formula; symmetry; system; functional; remark; result
InSc3O(100) slab; Pm-3m; terminated by Sc2O over ScIn and, on the other side, terminated by ScIn over Sc2O; r2SCAN; -; "average surface energy 1.24 J/m^2; mean tensile surface stress τ (in-plane average) 2.2 N/m"
YSeF; P21/m; Mg on Y's site, site 2e at 0.54 0.25 0.37; r2SCAN with HSE06 band edges; further charges may be stable; "zero-phonon line for electron capture in charge state 0 2.67 eV; relaxation energy E_rel (electron capture, initial charge 0) 0.59 eV; average phonon energy for electron capture in charge state 0 22 meV; lower bound on the Huang–Rhys factor S for electron capture in charge state 0 26.2; classical nonradiative multiphonon (NMP) barrier for electron capture in charge state 0 1.84 eV; PL band maximum ħω_max for radiative capture of a CBM electron in charge state 0 2.08 eV"
PtLa2BaO5; P4/mbm; La antisite on the Pt site; r2SCAN with HSE06 band edges; further charges may be stable; "ε(+/0) − E_v 2.78 eV; E_c − ε(+/0) 0.89 eV"
InSe3; P1; P atom occupying a Se lattice site, 1a position (0.98, 0.73, 0.35), optimal growth conditions for forming this defect; r2SCAN+rVV10 with HSE06 band edges; further charges may be stable; "defect formation energy ΔH_D,q (q = +1, E_F = E_V) 0.51 eV; defect formation energy ΔH_D,q (q = -1, E_F = E_V) 1.32 eV"
MgLa2GeO6; R-3; Ca atom occupying a La lattice site; r2SCAN with HSE06 band edges; -; "ε(0/-) − E_v 0.82 eV; E_c − ε(0/-) 5.17 eV"
Ruddlesden–Popper Sr3Ti2O7; I4/mmm; O migration by the vacancy mechanism, charge: -2, path: the easiest; HSE06 on a learned potential's paths; -; E_mig 0.86 eV
V2LuO6(011) slab; P-1; terminated by O over O, O and V, from the bulk band edges; r2SCAN+U; -; valence band maximum below the vacuum level 6.1 eV
BaZr0.095Ti0.905O3; Pm-3m; randomly mixed alloy; r2SCAN; The cell didn't keep the structure that is given, since the atoms of one kind of site moved 0.13 Å together, so its values are those of a distorted form; ΔH_f -3.4 eV atom⁻¹
Si3N4; P63/m; Br migration by the interstitial mechanism, β-phase, charge +1; HSE06; -; energy barrier for migration along [0 0 1] 0.40 eV
RbMoO6I; Pna2_1; Pr atom occupying a Rb lattice site, chemical potential limit: equilibrium with host decomposition phases; r2SCAN with HSE06 band edges; further charges may be stable; "defect formation energy ΔH_D,q (q = +2, E_F = E_V) -1.44 eV; defect formation energy ΔH_D,q (q = +1, E_F = E_V) 1.42 eV"
h-BN; -; defect pair of a B vacancy defect and an Al atom occupying a B lattice site; HSE06; v_B can rearrange into a lower defect; association energy for Al_{B}^0 + v_{B}^- -> (Al_{B}-v_{B})^- (energy released on pairing) 1.41 eV
Al6NaRb2F21; C2; F vacancy defect, 4c site (0.14, 0.72, 0.12); r2SCAN with HSE06 band edges; By its imaginary polar vibration the perfect crystal would distort at 0 K, and these numbers are for the undistorted form; "ZPL (h⁺ capture at q = 0) 7.28 eV; lattice reorganization energy λ (h⁺ capture, initial q = 0) 2.46 eV; mean phonon energy of the q → q + 1 hole-capture transition with q = 0 55 meV; HR factor S, lower limit (h⁺ capture, charge state 0) 44.7; ΔE_b (classical, nonradiative hole capture, q = 0) 2.37 eV; luminescence peak if a centre of charge 0 captures a hole radiatively 4.83 eV"